Calculated properties

* Ga2PoSe4 [I4/m, No. 87]: GGA-PBEsol (remark: without LO-TO splitting) top zone-centre optical mode 279 1/cm
* CoMoNi2 [I4/mmm, No. 139]: GGA-PBEsol (remark: without LO-TO splitting) top zone-centre optical mode 272 1/cm
* CoNiZn2 [Fm-3m, No. 225]: PET-OMat-S (machine-learned potential) (remark: without LO-TO splitting) top zone-centre optical mode 250 1/cm
* AuZr8 [I4/mmm, No. 139]: PET-OMAD-S (machine-learned potential) (remark: doubtful: it relaxed to a cell whose proportions differ from the given one's by over 8%; without LO-TO splitting) top zone-centre optical mode 187 1/cm
* BNbW [Cmcm, No. 63]: GGA-PBEsol (remark: without LO-TO splitting) top zone-centre optical mode 617 1/cm
* BaAg2SiS2Te2 [C2]: GGA-PBEsol (remark: without LO-TO splitting) top zone-centre optical mode 517 1/cm
* Al2O7Si2 [P21/c, No. 14]: GGA-PBEsol (remark: without LO-TO splitting) top zone-centre optical mode 1196 1/cm
* GeHf2Nb [P4/mmm, No. 123]: GGA-PBEsol (remark: without LO-TO splitting) top zone-centre optical mode 196 1/cm
* Ge2Mn3SiZr3 [P-62m, No. 189]: r²SCAN (remark: doubtful; without LO-TO splitting) top zone-centre optical mode 384 1/cm
* CdMgTe5Zn3 [Cm, No. 8]: PET-OMAD-S (machine-learned potential) (remark: without LO-TO splitting) top zone-centre optical mode 265 1/cm
* CoCu2Ni3 [P-3m1, No. 164]: r²SCAN (remark: without LO-TO splitting) top zone-centre optical mode 282 1/cm
* AlAsGa4P4 [I-4m2, No. 119]: PET-OMAD-S (machine-learned potential) (remark: without LO-TO splitting) top zone-centre optical mode 444 1/cm
* Hf2N6Sc3Zr [C2/m, No. 12]: PET-OMat-S (machine-learned potential) (remark: without LO-TO splitting) top zone-centre optical mode 571 1/cm
* NbWMn4 [P-3m1]: PET-OMat-S (machine-learned potential) (remark: without LO-TO splitting) top zone-centre optical mode 324 1/cm
* AgCuIn2Se4 [I-42m, No. 121]: GGA-PBEsol (remark: without LO-TO splitting) top zone-centre optical mode 209 1/cm
* Ag2Au5Cu [I4/mmm, No. 139]: EAM (force field) (remark: without LO-TO splitting) top zone-centre optical mode 165 1/cm
* Bi2IInS4 [C2/m, No. 12]: GGA-PBEsol (remark: without LO-TO splitting) top zone-centre optical mode 277 1/cm
* K2IrCl2Br4 [C2/m]: SevenNet-0 (machine-learned potential) (remark: without LO-TO splitting) top zone-centre optical mode 296 1/cm
* YPdGe2 [Cmcm]: GGA-PBEsol (remark: without LO-TO splitting) top zone-centre optical mode 265 1/cm
* Mg4Zn3 [P63/m, No. 176]: MACE-MPA-0 (machine-learned potential) (remark: without LO-TO splitting) top zone-centre optical mode 262 1/cm
* Al2NiSr [Cmcm, No. 63]: GGA-PBEsol (remark: without LO-TO splitting) top zone-centre optical mode 344 1/cm
* GeMgY [I4/mmm, No. 139]: AM05 (remark: without LO-TO splitting) top zone-centre optical mode 317 1/cm
* RbKCd2As2 [P-3m1]: MACE-MPA-0 (machine-learned potential) (remark: without LO-TO splitting) top zone-centre optical mode 183 1/cm
* TaPd3 [P21/m]: GGA-PBEsol (remark: without LO-TO splitting) top zone-centre optical mode 230 1/cm